DFT results

Formula; Space group; Functional; ΔE(VB1–VB2) [eV]
In2ThCl6; P21/c; r2SCAN+rVV10; 0.00
LiAg2NbSe4; P-42m; r2SCAN+rVV10; 0.54
CsGaHfCl6; P-31c; r2SCAN+rVV10; 0.00
SrCa2Si3O9; P-1; r2SCAN meta-GGA; 0.28